According to PBEsol+U, MgHfO3 (magnesium hafnate) in P4mm, #99 has an electron effective mass of 0.38 m_e.

At the DFT (LDA) level, Ga3SeS2 in C2/m (+0.8% biaxial strain in the (010) plane) shows an electron effective mass of 0.15 m_e.

At the DFT-PBE level, RbLiTa2O6 in Pmm2 (-1% uniaxial strain along [100]) shows an electron effective mass of 0.47 m_e.

According to DFT-PBEsol, Si2GeO6 in C2 (-2% biaxial strain in the (001) plane) has an electron effective mass of 0.52 m_e.

At the DFT-PBEsol level, BaSrZr2O6 in Pmm2, #25 (under uniaxial strain of -0.5% in the [010] direction) shows an electron effective mass of 0.60 m_e.

At the DFT-PBE level, mullite-type Bi2Al4O9 (under biaxial strain of -1% in the (001) plane) shows an electron effective mass of 0.57 m_e.

According to TPSS, Y2InN3 in P-3m1, #164 has an electron effective mass of 0.41 m_e.

According to DFT-PBE, Pb2MgS3 in P-3m1 (remark: doubtful: the gap is so narrow that the bands may be inverted) has an electron effective mass of 0.32 m_e.

At the optB86b-vdW level, Ga4Se3S in P3m1, #156 (under biaxial strain of -2% in the (0001) plane) (remark: doubtful) shows an electron effective mass of 0.42 m_e.

According to DFT (LDA), CdSc2S4 in P1, #1 (remark: doubtful) has an electron effective mass of 1.98 m_e.

According to PBEsol+U, ZnV2P4O14 in P-1, #2 (remark: doubtful) has an electron effective mass of 4.39 m_e.

At the mBJ level, MgCd2Zn2S5 in R3m (at 4 GPa) shows an electron effective mass of 0.29 m_e.